GaN, N-site F (FN), charge +1, spin 1/2, about Cs symmetry, nucleus: Ga with 4 N at 1.94 to 1.95 Å, 3.13 Å from the atom with the most spin, mean of 2 alike by r2SCAN on HSE06 geometries (remark: this charge is never the stable one) => ⁶⁹Ga quadrupole coupling constant -3.29 MHz, net spin within the atom's Voronoi cell 0.009 electrons
beta-Ga2O3, vacancy on the Ga sublattice (VGa), charge -2, spin 1/2, on the Ga site with 4 O at a mean 1.84 Å, about Cs symmetry, nucleus: Ga with 4 O at 1.82 to 1.87 Å, 3.26 Å from the atom with the most spin, mean of 2 alike by r2SCAN on HSE06 geometries (remark: the state is in doubt) => ⁶⁹Ga quadrupole coupling constant 14.8 MHz, net spin within the atom's Voronoi cell -0.001 electrons
ZnGaInO4 (#10), N at an interstitial site (N_i), Ga and Zn ordered in rows, charge +1, spin 1, about Cs symmetry, nucleus: Ga with 5 O at 1.87 to 2.11 Å, 2.59 Å from the atom with the most spin by HSE06 (remark: this charge is never the stable one) => ⁶⁹Ga quadrupole coupling constant 13.3 MHz, EFG asymmetry parameter η 0.17, net spin within the atom's Voronoi cell 0.007 electrons, site-projected net spin of s character (PAW sphere) 0.002 electrons, PAW-sphere p spin population of the atom 0.001 electrons, d-orbital spin population in the atom's PAW sphere 0.004 electrons